DFT results

| crystal | space group | system | functional | remark | result |
|---|---|---|---|---|---|
| ScHf3Pt2 | - | thin (110)-oriented layer, roughly 8 angstroms thick, using the ordered phase's crystallographic axes, outermost scandium atoms replaced by yttrium | HSE | - | calculated band gap 0.00 eV |
| ScPtZn | #63 | neutral platinum interstitial (Pt_{i}), 36-site supercell | HSE | - | density of states within about 0.4 eV of the Fermi level 0.366 states/eV per atom |
| (111)-oriented PuGe3 surface | #221 | 9.7 Å thick film | GGA-PBEsol | not the ground state | spin polarisation near the Fermi level 68.46 %; largest spin moment on one atom 4.785 μB |
| (110)-oriented ZrTiMoPd surface | #216 | 4.5 Å thick film | HSE | - | calculated band gap 0.00 eV |